{"formula": "tetragonal MgIn9Bi2", "sg": "P4/mmm", "xc": "r²SCAN", "plasma frequency ω_p [eV]": 6.37, "r.m.s. Fermi speed [×10⁵ m/s]": 9.44, "product of resistivity and mean free path [×10⁻¹⁶ Ω m²]": 12.3, "ω_p,min [eV]": 5.51, "maximum Drude plasma frequency [eV]": 6.75, "product of bulk resistivity and mean free path (ρ_0λ) along the optimal axis [×10⁻¹⁶ Ω m²]": 11.2}
{"formula": "monoclinic K2CeU2S6", "sg": "C2/m", "xc": "r2SCAN+rVV10", "plasma frequency ω_p [eV]": 0.31, "r.m.s. Fermi speed [×10⁵ m/s]": 0.86, "product of resistivity and mean free path [×10⁻¹⁶ Ω m²]": 508, "ω_p,min [eV]": 0.04, "maximum Drude plasma frequency [eV]": 0.43, "product of bulk resistivity and mean free path (ρ_0λ) along the optimal axis [×10⁻¹⁶ Ω m²]": 264}
{"formula": "AgSbSeS", "sg": "P4/mmm", "xc": "r²SCAN", "plasma frequency ω_p [eV]": 3.38, "r.m.s. Fermi speed [×10⁵ m/s]": 6.84, "product of resistivity and mean free path [×10⁻¹⁶ Ω m²]": 31.8, "ω_p,min [eV]": 2.42, "maximum Drude plasma frequency [eV]": 3.77, "product of bulk resistivity and mean free path (ρ_0λ) along the optimal axis [×10⁻¹⁶ Ω m²]": 25.8}
{"formula": "BaSr2In3", "sg": "P4/mmm", "xc": "r²SCAN", "plasma frequency ω_p [eV]": 4.80, "r.m.s. Fermi speed [×10⁵ m/s]": 7.18, "product of resistivity and mean free path [×10⁻¹⁶ Ω m²]": 16.0, "ω_p,min [eV]": 4.38, "maximum Drude plasma frequency [eV]": 5.00, "product of bulk resistivity and mean free path (ρ_0λ) along the optimal axis [×10⁻¹⁶ Ω m²]": 14.8}
{"formula": "trigonal Sc3PdPt2", "sg": "P-3m1", "xc": "r²SCAN", "plasma frequency ω_p [eV]": 5.86, "r.m.s. Fermi speed [×10⁵ m/s]": 6.55, "product of resistivity and mean free path [×10⁻¹⁶ Ω m²]": 9.59, "ω_p,min [eV]": 5.82, "maximum Drude plasma frequency [eV]": 5.94, "product of bulk resistivity and mean free path (ρ_0λ) along the optimal axis [×10⁻¹⁶ Ω m²]": 9.39}
{"formula": "monoclinic Cu11Al9", "sg": "P2/m", "xc": "r²SCAN", "plasma frequency ω_p [eV]": 6.36, "r.m.s. Fermi speed [×10⁵ m/s]": 9.90, "product of resistivity and mean free path [×10⁻¹⁶ Ω m²]": 12.6, "ω_p,min [eV]": 5.14, "maximum Drude plasma frequency [eV]": 7.48, "product of bulk resistivity and mean free path (ρ_0λ) along the optimal axis [×10⁻¹⁶ Ω m²]": 9.43}
{"formula": "tetragonal Tb2Cu2In", "sg": "P4/mbm", "xc": "r²SCAN", "plasma frequency ω_p [eV]": 3.68, "r.m.s. Fermi speed [×10⁵ m/s]": 3.79, "product of resistivity and mean free path [×10⁻¹⁶ Ω m²]": 15.0, "ω_p,min [eV]": 3.08, "maximum Drude plasma frequency [eV]": 4.65, "product of bulk resistivity and mean free path (ρ_0λ) along the optimal axis [×10⁻¹⁶ Ω m²]": 10.4}
{"formula": "orthorhombic ordered Zr0.5Ti0.5Si", "sg": "Pmn21", "xc": "r²SCAN", "plasma frequency ω_p [eV]": 2.52, "r.m.s. Fermi speed [×10⁵ m/s]": 4.08, "product of resistivity and mean free path [×10⁻¹⁶ Ω m²]": 32.8, "ω_p,min [eV]": 2.49, "maximum Drude plasma frequency [eV]": 2.53, "product of bulk resistivity and mean free path (ρ_0λ) along the optimal axis [×10⁻¹⁶ Ω m²]": 31.9}
{"formula": "Sr2MgAg3As4", "sg": "P-4m2", "xc": "r²SCAN", "plasma frequency ω_p [eV]": 4.12, "r.m.s. Fermi speed [×10⁵ m/s]": 10.5, "product of resistivity and mean free path [×10⁻¹⁶ Ω m²]": 31.6, "ω_p,min [eV]": 0.39, "maximum Drude plasma frequency [eV]": 5.04, "product of bulk resistivity and mean free path (ρ_0λ) along the optimal axis [×10⁻¹⁶ Ω m²]": 21.1}
{"formula": "tetragonal Pd12Ag3Sb", "sg": "P4/mmm", "xc": "r²SCAN", "plasma frequency ω_p [eV]": 4.14, "r.m.s. Fermi speed [×10⁵ m/s]": 3.29, "product of resistivity and mean free path [×10⁻¹⁶ Ω m²]": 12.0, "ω_p,min [eV]": 3.87, "maximum Drude plasma frequency [eV]": 4.27, "product of bulk resistivity and mean free path (ρ_0λ) along the optimal axis [×10⁻¹⁶ Ω m²]": 11.4}
{"formula": "La6Co3Ga", "sg": "P21/m", "xc": "r²SCAN", "plasma frequency ω_p [eV]": 1.67, "r.m.s. Fermi speed [×10⁵ m/s]": 1.95, "product of resistivity and mean free path [×10⁻¹⁶ Ω m²]": 38.7, "ω_p,min [eV]": 1.31, "maximum Drude plasma frequency [eV]": 2.01, "product of bulk resistivity and mean free path (ρ_0λ) along the optimal axis [×10⁻¹⁶ Ω m²]": 31.6}
{"formula": "rhombohedral La8SbAs3Te4", "sg": "R-3m", "xc": "r2SCAN+rVV10", "plasma frequency ω_p [eV]": 3.08, "r.m.s. Fermi speed [×10⁵ m/s]": 5.31, "product of resistivity and mean free path [×10⁻¹⁶ Ω m²]": 29.2, "ω_p,min [eV]": 2.77, "maximum Drude plasma frequency [eV]": 3.23, "product of bulk resistivity and mean free path (ρ_0λ) along the optimal axis [×10⁻¹⁶ Ω m²]": 26.9}